Q: What does r²SCAN give for a neutral P-on-Ga antisite (next to 4 As) in Ga2Al5PAs6 (Cm) (28-atom cell, from the pure elements)?
A: The E_form is 2.79 eV.

Task: estimate the MS-PBEl result for a neutral missing Y atom (v_Y) in rhombohedral LaYSeS (R3m, #160) (28-atom supercell, elemental reference states) (remark: doubtful: it includes the strain energy of another functional's geometry).
Answer: E_form 1.54 eV